Relaxed structures from a DFT study of an uncharged 180° domain wall in a CuInP2S6-type monolayer of CuGaP2S6; started between two rows of mobile ions

They can include metastable forms, forms that only their symmetry keeps from distorting, and reference structures, such as a clean host or a free molecule. Many lattices were held, and may come from another functional.

A free-standing sheet (4 Cu, 4 Ga, 8 P and 24 S atoms), relaxed in r2SCAN+rVV10:
40
Lattice="5.1734 -2.9869 0 20.6935 11.9474 0 0 0 18" pbc="T T F"
S 5.375 -0.987 7.206
S 17.097 7.821 7.213
S 20.869 7.932 7.205
S 24.061 8.175 7.15
S 22.285 10.819 7.172
S 18.911 5.062 7.279
S 8.595 -0.793 7.439
S 6.852 1.917 7.53
S 10.435 1.966 7.55
S 15.589 4.897 7.54
Cu 18.95 8.982 7.475
Cu 3.441 0.003 7.574
S 12.059 4.929 7.603
S 8.652 4.992 7.594
P 5.162 -2.962 7.719
P 20.635 5.962 7.771
P 5.23 2.997 8.032
P 10.371 5.937 8.084
Ga 17.3 5.936 8.914
Ga 12.102 2.96 9.001
Ga 22.379 8.974 8.999
Ga 6.838 0.029 9.086
P 25.823 8.963 9.916
P 20.673 6.028 9.968
P 5.192 2.93 10.229
P 10.374 5.976 10.281
Cu 13.803 5.968 10.426
S 24.106 9.921 10.397
S 20.69 9.989 10.406
S 6.794 -1.972 10.46
Cu 8.651 2.981 10.525
S 18.928 6.892 10.47
S 22.352 7.033 10.45
S 15.709 7.047 10.561
S 5.275 0.987 10.721
S 8.571 0.796 10.787
S 11.955 1.131 10.795
S 13.747 3.801 10.828
S 10.57 4.017 10.85
S 17.151 4.161 10.794

A free-standing sheet (4 Cu, 4 Ga, 8 P and 24 S atoms), relaxed in r2SCAN+rVV10:
40
Lattice="5.1734 -2.9869 0 20.6935 11.9474 0 0 0 18" pbc="T T F"
S 5.217 -1.027 7.375
S 8.628 -0.942 7.375
S 6.848 1.969 7.375
S 10.39 1.959 7.375
S 13.801 2.045 7.375
S 15.564 4.946 7.375
S 12.022 4.956 7.375
S 18.975 5.032 7.375
S 17.195 7.943 7.375
S 20.737 7.933 7.375
S 24.148 8.019 7.375
S 22.369 10.93 7.375
P 0 0 7.879
P 5.173 2.987 7.879
P 10.347 5.974 7.879
P 15.52 8.961 7.879
Ga 6.898 0 8.762
Ga 12.071 2.987 8.762
Ga 17.245 5.974 8.762
Ga 22.418 8.961 8.762
P 0 0 10.076
P 5.173 2.987 10.076
P 10.347 5.974 10.076
P 15.52 8.961 10.076
Cu 3.449 0 10.323
Cu 8.622 2.987 10.323
Cu 13.796 5.974 10.323
Cu 18.969 8.961 10.323
S 6.773 -1.832 10.625
S 8.547 0.808 10.625
S 5.374 1.024 10.625
S 11.946 1.155 10.625
S 13.72 3.795 10.625
S 10.547 4.011 10.625
S 17.12 4.142 10.625
S 18.894 6.781 10.625
S 15.721 6.998 10.625
S 22.293 7.129 10.625
S 24.067 9.768 10.625
S 20.894 9.985 10.625

A free-standing sheet (4 Cu, 4 Ga, 8 P and 24 S atoms), relaxed in PBEsol:
40
Lattice="5.1446 -2.9702 0 20.5783 11.8809 0 0 0 18" pbc="T T F"
S 23.904 8.136 7.144
S 5.361 -0.956 7.212
S 17.013 7.763 7.197
S 20.763 7.911 7.195
S 22.172 10.739 7.169
S 18.787 5.03 7.261
S 8.527 -0.792 7.441
S 6.829 1.897 7.533
S 15.489 4.88 7.527
Cu 18.844 8.938 7.463
Cu 3.422 -0.001 7.576
S 10.361 1.974 7.558
S 8.598 4.93 7.599
S 12.023 4.905 7.606
P 5.134 -2.942 7.719
P 20.519 5.932 7.759
P 5.2 2.979 8.038
P 10.315 5.898 8.079
Ga 17.203 5.9 8.902
Ga 12.038 2.942 9.001
Ga 22.252 8.926 8.999
Ga 6.798 0.027 9.098
P 25.673 8.911 9.921
P 20.558 5.993 9.962
P 5.167 2.914 10.241
P 10.319 5.945 10.281
Cu 13.722 5.933 10.424
S 22.252 6.989 10.442
S 20.549 9.911 10.401
S 23.96 9.895 10.394
S 6.771 -1.967 10.473
Cu 8.608 2.967 10.537
S 18.807 6.862 10.467
S 15.629 6.989 10.559
S 5.252 0.964 10.739
S 8.506 0.794 10.803
S 11.903 1.146 10.805
S 13.648 3.779 10.831
S 17.07 4.165 10.788
S 10.528 3.978 10.856

A free-standing sheet (4 Cu, 4 Ga, 8 P and 24 S atoms), relaxed in PBEsol:
40
Lattice="5.1446 -2.9702 0 20.5783 11.8809 0 0 0 18" pbc="T T F"
S 5.171 -1.003 7.373
S 8.572 -0.961 7.373
S 6.835 1.964 7.373
S 10.316 1.968 7.373
S 13.717 2.009 7.373
S 11.98 4.934 7.373
S 15.46 4.938 7.373
S 18.861 4.98 7.373
S 17.124 7.904 7.373
S 20.605 7.908 7.373
S 24.006 7.95 7.373
S 22.269 10.874 7.373
P 0 0 7.873
P 5.145 2.97 7.873
P 10.289 5.94 7.873
P 15.434 8.911 7.873
Ga 6.859 0 8.76
Ga 12.004 2.97 8.76
Ga 17.149 5.94 8.76
Ga 22.293 8.911 8.76
P 0 0 10.076
P 5.145 2.97 10.076
P 10.289 5.94 10.076
P 15.434 8.911 10.076
Cu 3.43 0 10.329
Cu 8.574 2.97 10.329
Cu 13.719 5.94 10.329
Cu 18.863 8.911 10.329
S 6.746 -1.8 10.627
S 8.475 0.802 10.627
S 5.357 0.998 10.627
S 11.891 1.17 10.627
S 13.619 3.772 10.627
S 10.502 3.968 10.627
S 17.035 4.141 10.627
S 18.764 6.742 10.627
S 15.646 6.938 10.627
S 22.18 7.111 10.627
S 23.908 9.713 10.627
S 20.791 9.909 10.627

A free-standing sheet (4 Cu, 4 Ga, 8 P and 24 S atoms), relaxed in LDA:
40
Lattice="5.0933 -2.9406 0 20.3732 11.7625 0 0 0 18" pbc="T T F"
S 23.656 8.053 7.137
S 5.319 -0.929 7.211
S 16.85 7.669 7.21
S 20.555 7.829 7.19
S 21.961 10.623 7.16
S 18.586 4.943 7.296
S 8.44 -0.78 7.441
S 6.786 1.898 7.548
Cu 18.655 8.847 7.457
Cu 3.39 0.001 7.568
S 10.233 1.985 7.597
S 8.509 4.843 7.645
S 15.304 4.841 7.559
S 11.932 4.875 7.649
P 5.086 -2.91 7.705
P 20.309 5.862 7.765
P 5.153 2.961 8.044
P 10.209 5.837 8.104
Ga 17.024 5.846 8.912
Ga 11.918 2.916 9.02
Ga 22.033 8.838 8.98
Ga 6.738 0.023 9.088
P 25.417 8.819 9.896
P 20.361 5.943 9.956
P 5.109 2.875 10.235
P 10.217 5.89 10.295
S 6.727 -1.969 10.441
S 3.349 -1.932 10.351
Cu 13.586 5.878 10.432
S 22.069 6.914 10.403
S 20.313 9.791 10.355
Cu 8.521 2.936 10.543
S 18.624 6.826 10.452
S 15.478 6.919 10.559
S 5.174 0.923 10.704
S 8.403 0.783 10.79
S 11.783 1.131 10.81
S 13.499 3.746 10.84
S 16.91 4.142 10.789
S 10.427 3.929 10.863

A free-standing sheet (4 Cu, 4 Ga, 8 P and 24 S atoms), relaxed in LDA:
40
Lattice="5.0933 -2.9406 0 20.3732 11.7625 0 0 0 18" pbc="T T F"
S 1.7 -0.983 7.389
S 5.094 -0.977 7.389
S 8.485 -0.981 7.389
S 6.794 1.958 7.389
S 10.188 1.964 7.389
S 13.578 1.96 7.389
S 11.887 4.898 7.389
S 15.281 4.905 7.389
S 18.672 4.9 7.389
S 16.98 7.839 7.389
S 20.374 7.845 7.389
S 23.765 7.841 7.389
P 0 0 7.876
P 5.093 2.941 7.876
P 10.187 5.881 7.876
P 15.28 8.822 7.876
Ga 6.791 0 8.755
Ga 11.884 2.941 8.755
Ga 16.978 5.881 8.755
Ga 22.071 8.822 8.755
P 0 0 10.067
P 5.093 2.941 10.067
P 10.187 5.881 10.067
P 15.28 8.822 10.067
Cu 3.396 0 10.321
Cu 8.489 2.941 10.321
Cu 13.582 5.881 10.321
Cu 18.675 8.822 10.321
S 6.686 -1.771 10.611
S 8.377 0.795 10.611
S 5.309 0.976 10.611
S 11.78 1.169 10.611
S 13.471 3.736 10.611
S 10.403 3.917 10.611
S 16.873 4.11 10.611
S 18.564 6.676 10.611
S 15.496 6.858 10.611
S 21.966 7.051 10.611
S 23.657 9.617 10.611
S 20.589 9.798 10.611
